Computed values

## ordered Hf₀.₈Ti₀.₂C (space group I4/m, No. 87), (100) surface plane, 3.6 Å slab
SG4 results
E_vac − EF: 3.50 eV

## Ti2In5, (100) film, about 10 Å thick, with Cd for the outermost In
r2SCAN meta-GGA results
net spin moment: 0.40 Bohr magnetons per atom

## AgCu5 (space group Amm2), (010) surface, 6.6 Å film
HISS results
calculated E_gap: 0.00 eV

## AlGeP (space group P3m1, No. 156), (112̄0) surface plane, 3.9 Å slab
HSE06 hybrid DFT results
calculated E_gap: 1.63 eV

## BiAg₂SbSe₄ (space group Imma, No. 74), (110) surface plane, 8.6 Å slab
HSE06 hybrid DFT results
ionization energy: 4.74 eV

## Al₂Pd₂Ce (space group Cmme, No. 67)
PBEsol+D3(BJ) results
density of states within about 0.4 eV of the Fermi energy: 2.022 states/eV per atom
spin polarization around the Fermi energy: 39.72 %
largest atomic spin magnetic moment: 0.578 μB

## Zr5Si4 (space group P63/mcm), In substituting for Si (13-fold site), 1 in 16
DFT (PBEsol) results
energy of substitution: 1.40 eV

## NiCu (space group P63/mmc)
r2SCAN meta-GGA results
density of states within about 0.2 eV of the Fermi energy: 0.844 states/eV per atom
Fermi velocity averaged over the Fermi surface: 3.427 10⁵ m/s

## FeV₃Hf₂ (space group R3̄m, No. 166), Sc_Hf defect, 1-in-8 replacement
SOGGA results
density of states within about 0.4 eV of the Fermi energy: 1.098 states/eV per atom

## Cd₅MgS₅Se (space group P3m1, No. 156), Sb_Se defect, 1-in-4 replacement
HSE06 hybrid DFT results
remark: doubtful: the k-mesh, or the interpolation on it, may be too coarse
calculated largest gap near EF: 0.760 eV
M_tot per cell: 0.000 μB
largest atomic spin magnetic moment: 0.000 μB

## W2Cu3Pt9Ni2 (space group Fmm2)
MACE-MPA-0 (machine-learned potential) results
ΔHf: -0.14 eV/atom

## ordered Rb₀.₅K₀.₅ZnP (space group P3̄m1, No. 164)
r²SCAN+rVV10 results
remark: doubtful
effective mass of electrons: 0.45 m_e

## SnHfO₄ (space group P2/c, No. 13), (010) surface plane, 11.5 Å slab
r²SCAN+D3(BJ) results
ionization energy: 7.40 eV

## PdLi₂Br₆ (space group P3̄1m, No. 162), Li_Br (q = 0) defect, 27-atom simulation cell, with respect to the elemental phases
rVV10 results
formation energy: -1.21 eV

## CuGe (space group P6₃/mmc, No. 194)
mBEEF results
density of states within about 0.2 eV of the Fermi energy: 0.331 states/eV per atom
Fermi velocity averaged over the Fermi surface: 11.28 10⁵ m/s

## Zn₂RuSi (space group P6₃/mmc, No. 194), (101̄0) surface plane, 6.9 Å slab
HSE06 hybrid DFT results
remark: doubtful
E_vac − EF: 4.08 eV